DFT results

pristine Ru(0001), surface Ru atom (bonded to 9 Ru, and to Cl of the adsorbate; level with the adsorbate-free surface's top heavy atom; one of 6 alike) beside intact adsorbed TiCl4, coverage 0.99 per nm² by r2SCAN+rVV10 -> min. Ru-Ru bond distance 2.57 Å, largest bond length d(Ru–Ru) 2.73 Å, d(Ru–Cl_ads) 2.58 Å
quartz (silica) in P3_221, no. 154, (B_Si–F_i) defect complex, charge -1, C1 symmetry, local vibrational mode: the highest of 4, mainly a stretch of O-B by r²SCAN -> fraction of the mode's kinetic energy localized on the defect's B atom 0.52, normalized kinetic energy distribution (KED) weight in the mode for a neighboring O atom 1.36 Å away from the defect's B 0.29, normalized kinetic energy distribution (KED) weight in the mode for a neighboring O atom 1.37 Å away from the defect's B 0.08, angle between the c axis and the displacement of the defect B atom 39 °
OH- and H-passivated Si(100)-2×1 (one of each per dimer, OH lining one side of the row and H the other), Cl atom (in Cl3Hf; bonded to Hf; one of 3 alike) of the adsorbed product of the step O-H* + HfCl4 → O-HfCl3* + HCl, coverage 0.85 per nm² by HSE06 ΔSCF on r2SCAN+rVV10 geometries (remark: not checked against measurements; the product may have lower forms) -> Cl 2p3/2 core-electron binding energy shift (ΔCEBE) relative to Cl bound to Hf in an isolated HfCl4 molecule -2.52 eV
low-density amorphous InGaZnO4 (5.53 g/cm³), O atom (neighbours Ga at 1.85 Å (which has 3 O), Zn at 1.94 Å (4 O), In at 2.12 Å (6 O); 2.89 Å from the defect) at an O vacancy (charge 0; the missing O was bonded to 1 In, 1 Ga and 1 Zn; nearest metals Ga at 1.6 Å, In at 1.8 Å, Zn at 1.9 Å, Zn at 3.1 Å and Zn at 3.1 Å) by LAK with a full core hole on r2SCAN geometries (remark: such values missed their lab check; a learned potential made the glass; includes a lasting rearrangement of the glass) -> shift in the O K-edge absorption threshold with respect to the same atom without the defect -1.03 eV, centre-of-gravity shift of the O K-edge absorption spectrum with respect to the same atom in the defect-free cell -0.23 eV
bare Mo(110) surface, dicarbonyl(cyclopentadienyl)(ethyl)ruthenium adsorbed, 1.12 nm² cell by RPBE//r2SCAN+rVV10 (remark: not checked against measurements) -> molecular adsorption energy, E(surface + molecule) − E(surface) − E(molecule) -1.33 eV
lone palladium atom on a free-standing one-layer 1H-NbS2 membrane with one vacant S column (two S atoms missing) by RPBE on rev-vdW-DF2 geometries (remark: the same calculation in r2SCAN+rVV10 missed its lab check) -> binding strength at the deepest site, measured from the isolated atom (positive if bound) 3.55 eV, penetration transition-state energy vs. free atom -1.96 eV, energy of the lowest-energy site referenced to the adatom on the pristine sheet -1.10 eV, transition-state energy for passing through the sheet, relative to an adatom on the pristine sheet 0.49 eV
beta-gallium(III) oxide in C2/m, no. 12, (In_Ga–V_Ga) defect complex, in its lowest form at each charge by DD-r2SCAN (remark: the supercell may bias an open shell's anisotropy; not checked against measurements) -> sensitivity of the defect formation energy to biaxial tensile strain in the (001) plane, charge state -1, electron chemical potential at the VBM -17 meV/%, strain derivative of the defect formation energy under uniaxial tension along [100], charge state -1, Fermi level at the VBM -37 meV/%
gas-phase reaction BH2OH → BHO + H2 by CCSD(T)//PBE0-D3(BJ) (remark: the same calculation in ωB97M-V missed its lab check on main-group barriers) -> activation enthalpy of an individual reaction step at 298 K 236.5 kJ/mol
a free-standing (110) film of 8 cation layers cut from polar orthorhombic (Pca21) ZrO2, polar axis c, with 1 HF taken up on each face per 37 Å² cell by r2SCAN+rVV10 (remark: not checked against measurements) -> separation of cation layers 1 and 2 (layer 1 outermost, mean of the two faces) 1.477 Å, separation of cation layers 2 and 3 (layer 1 outermost, mean of the two faces) 2.119 Å, separation of cation layers 3 and 4 (layer 1 outermost, mean of the two faces) 1.572 Å, separation of cation layers 4 and 5 (layer 1 outermost, mean of the two faces) 2.072 Å
amorphous In-Ga-Zn-O (In:Ga:Zn = 5:1:3), O atom (bonded to 4 In at 2.11 to 2.24 Å), defect-free, quenched sample 1 by r²SCAN (remark: such values missed their lab check; a learned potential made the glass; the sign means little, as η is near 1) -> ¹⁷O NMR quadrupolar coupling parameter C_Q -1.74 MHz, EFG asymmetry parameter η 0.99
one Na atom on free-standing graphene with a divacancy whose 4 rim atoms are replaced by O, where it lands by r2SCAN+rVV10 (remark: the spin state depends on the k-mesh) -> site-projected moment of Na (Hirshfeld scheme) 0.00 Bohr magnetons, total magnetic moment 0 Bohr magnetons
Cu in Fm-3m, Ir on Cu's site by optB86b-vdW on r2SCAN geometries (remark: not checked against measurements) -> heat of solution of Ir from bulk iridium 0.34 eV
amorphous In-Ga-Zn-O (In:Ga:Zn = 1:3:2), Zn atom (bonded to 4 O; to 5 O without the defect; 2.62 Å from the defect) at an O vacancy holding one H (charge -1; as H on metal; the missing O was bonded to 2 In, 1 Ga and 1 Zn; nearest metals Ga at 1.8 Å, In at 1.9 Å, Zn at 2.6 Å, In at 3.0 Å and Ga at 3.6 Å) by r²SCAN (remark: such values missed their lab check; a learned potential made the glass; it may ionize in a larger cell; metals trap two of the electrons, and in HSE06 such forms are almost never as stable as charge +1) -> ⁶⁷Zn quadrupolar coupling constant C_Q 29.0 MHz, EFG asymmetry parameter η 0.17
a-HfO2 (6.7 OH/nm²), inhibitor layer of pinacolborane (bound by HBpin + H* → BC6H12O2* + H2), 1.19 nm² cell by HSE06-D3(BJ)//r2SCAN+rVV10 (remark: r2SCAN+rVV10 missed its lab check on layers' densities and losses; one patch of a glass that a learned potential made; sensitive to the site; the full layer is bonded otherwise than a lone molecule) -> full-layer coverage, until sites run out or further molecules gain over 1.1 eV less than the first 3.3 molecules per nm²
alpha-aluminum oxide in R-3c, no. 167, point defect Br_O, charge +1, no free-carrier scattering, 1e20 defects/cm³ by r2SCAN + T-matrix and Boltzmann transport (remark: this method missed its lab check on dopants that give free carriers; the defect's scattering is probably a little low) -> in-plane (⊥ c) lattice thermal conductivity at room temperature 28.4 W/m·K, lattice contribution to the thermal conductivity in the c direction at room temperature 29.4 W/m·K
zinc-blende ZnS(110), with one H2S for each top Zn, a third of them split into SH and H, etch step *Zn + *SH + HBr(g) → *Zn-Br + H2S(g) (HBr turning SH into H2S), 1.22 nm² cell by HSE06-D3(BJ)//r2SCAN+rVV10 (remark: not checked against measurements; the product is barely a minimum; the reference surface relaxed to a lower form) -> reaction energy before product desorption, relative to the separated reactants -0.14 eV